Simulation summary

When Fe$_2$Zr$_2$GeSb in I-42d (magnetic moments reversed on every other (001) plane) is calculated with DFT (PBEsol), the DOS near E$_F$ (about ±0.4 eV) is 1.435 states/eV per atom, the maximum atom-resolved spin moment is 1.044 μ_B and the energy relative to the ferromagnetically initialized state is 42.69 meV per Fe atom.
When NiCo$_4$WSi$_9$ in R3m is calculated with HISS, the DOS near E$_F$ (about ±0.4 eV) is 0.212 states/eV per atom.
When ScCoC in P42/mmc (spins ferromagnetic) is calculated with r2SCAN+SOC, the DOS near E$_F$ (about ±0.4 eV) is 0.479 states/eV per atom and the largest magnitude of the atomic orbital moment μ$_L$ is 0.063 μ_B.
We ran DFT (PBEsol) on Sc3IrZn2 in I4/mmm and found that its DOS near E$_F$ (about ±0.4 eV) is 0.598 states/eV per atom.